Computed values

Calculations on monoclinic ordered Ga0.25In0.75N [Pm, No. 6] (-1% biaxial strain in the (001) plane) with GFN1-xTB (tight binding) yield a volume per atom of 15.9 Å³/atom.
With PBEsol, we obtain for tetragonal Al2InF9 [P4/mmm, No. 123] (at 3 GPa) a volume per atom of 13.6 Å³/atom.
Calculations on monoclinic Pt3TiSi4 [Pm, No. 6] (at 3 GPa) with PET-OMAD-S (machine-learned potential) yield a volume per atom of 14.7 Å³/atom.
With PBEsol, we obtain for rhombohedral VNb2Hf2C5 [R3m, No. 160] (at 4.5 GPa) a volume per atom of 10.8 Å³/atom.